Crystal; Case; Functional; d(Ga–Ge) at the TS (bond formed) [Å]; d(C–H) at the TS (bond formed) [Å]; TS bond length of the Ga–C bond that is cleaved [Å]; TS bond length of the Ge–H bond that is cleaved [Å]; Lower bound on the imaginary vibrational wavenumber of the transition state [cm-1]
hydrogen-passivated germanium (001) surface with 2×1 periodicity; "reaction Ga(CH3)3(g) + H* → Ga(CH3)2* + CH4(g) (exchange with a surface group; the two bonds swap partners) at a surface Ge atom, 2.56 nm² supercell"; r²SCAN+rVV10; 2.76; 1.58; 2.16; 1.87; 1049